HSE06 hybrid DFT gives TiZr2Zn (P4/mmm, no. 123) a computed bandgap energy of 0.0 eV.

PET-OMat-S (machine-learned potential) gives TaLaN2Se (P4mm, no. 99) a bulk elastic modulus of 103 GPa.

r2SCAN meta-GGA gives AuAsO2 (P2_1/m, no. 11) an enthalpy of formation of -0.6 eV per atom.

HISS+SOC gives CdKSbCl6 (P312, no. 149) (-3% biaxial strain in the (0001) plane, other dimensions held) a computed lowest direct bandgap of 4.348 eV, a strain energy Es of 9.452 meV/atom and a mean in-plane normal stress in the tension-positive convention of -1.716 GPa.

HSE06 hybrid DFT predicts that RhRuLaAs2 (I-4m2, no. 119) has a density of states within about 0.2 eV of the Fermi energy of 0.325 states/eV per atom, a modulus of rigidity (Hill average) of 52.96 GPa, an E_Hill of 136.9 GPa, a C11 of 246.6 GPa, a C12 of 97.33 GPa and a C13 of 76.30 GPa.

r2SCAN meta-GGA predicts that Mg2Si2As3P (C2, no. 5) has a hole effective mass (harmonic mean over directions) of 0.292 mₑ, a modulus of rigidity (Hill average) of 33.93 GPa, an E_Hill of 87.55 GPa, a maximum zone-centre vibrational frequency of the computational cell of 452.7 cm⁻¹, an energy of mixing ΔE_mix (reference states: MgSiP2 and MgSiAs2, both in space group I-42d) of 2.508 meV/atom and a VRH Poisson's ratio of 0.290.

PBEsol+SOC gives NiAs-type NbS (P63/mmc) (started as NiAs type) a density of states within about 0.2 eV of the Fermi energy of 0.652 states/eV per atom and a ⟨vF⟩ of 5.191 10⁵ m/s.

DFT (PBEsol) predicts that SnPd4Y2Si3 (Amm2, no. 38) (on the lattice of Y2Mn4SnSi3) has a softest optical mode frequency at q = 0 (negative if unstable) of 74.07 cm⁻¹.

PET-MAD-S 1.6 (machine-learned potential) gives Ga5InP3Sb3 (P3m1, no. 156) (-1% biaxial strain in the (11-20) plane) a softest optical mode frequency at q = 0 (negative if unstable) of 27.15 cm⁻¹.

r²SCAN+rVV10 gives H2AlCoO4 (Cm) (remark: doubtful) an average electron effective mass of 0.83 mₑ.

r2SCAN meta-GGA predicts that VNbTa3N5 (P3m1, no. 156) has a computed bandgap energy of 0.0 eV.

DFT (PBEsol) gives In3Al2P2As3 (R3m) (remark: without LO-TO splitting) an ω_max(Γ) of 427 cm⁻¹.